First-principles data

| compound | symmetry | theory | density of states within about 0.2 eV of the Fermi energy [states/eV per atom] |
|---|---|---|---|
| ordered Sn<sub>1.5</sub>Ge<sub>1.5</sub>C | R3m | optB88-vdW | 0.322 |